At the DFT (PBEsol) level, O$_6$SnSr$_2$Ti [No. 123] shows a theoretical band gap of 1.8 eV.